When Al substituting for Ga neighboring F in an interstitial position (Al$_\text{Ga}$–F$_\text{i}$) in wurtzite gallium mononitride [No. 186] (charge 0, spin 1/2, about Cs symmetry, nucleus: Al with 1 F at 1.72 Å and 3 N at 1.87 to 1.88 Å, part of the defect, 3.11 Å from the atom with the most spin) is calculated with DD-PBE0 on HSE06 geometries (remark: this charge is never the stable one), the ²⁷Al nuclear quadrupole coupling constant (NQCC) is 17.8 MHz and the local spin population from Voronoi analysis is -0.001 electrons.
We ran PBEsol on HSE06 geometries on H in an interstitial position neighboring H in an interstitial position (H$_\text{i}$–H$_\text{i}$) in theta-aluminum(III) oxide [No. 12] (charge -1, spin 1/2, about C1 symmetry, nucleus: Al with 4 O at 1.76 to 1.83 Å and 1 H at 2.00 Å, 2.0 Å from the atom with the most spin) (remark: this charge is never the stable one) and found that its ²⁷Al nuclear quadrupole coupling constant (NQCC) is 5.66 MHz and its local spin population from Voronoi analysis is 0.035 electrons.